{"formula": "orthorhombic Na4C4P3N", "sg": "No. 42", "xc": "optB88-vdW", "remark": "doubtful: it includes the strain energy of another functional's geometry", "alloy formation enthalpy from the Pmmn parent compounds NaCN and NaCP [meV/atom]": 46.69}
{"formula": "orthorhombic Na2C2PN", "sg": "No. 25", "xc": "DFT (PBEsol)", "remark": "doubtful: the cell and its end members may not have kept one structure", "alloy formation enthalpy from the Pmmn parent compounds NaCN and NaCP [meV/atom]": 76.85}